DFT results

Within DFT (LDA), GaVGe2 (space group P3m1) is found to have an electronic density of states near the Fermi level (within about 0.4 eV) of 0.723 states/eV per atom and a highest spin magnetic moment among all atomic sites of 0.000 μ_B.
Within DFT-PBE, Mo3PtS8 (space group P-6m2) is found to have an electronic density of states near the Fermi level (within about 0.4 eV) of 0.249 states/eV per atom.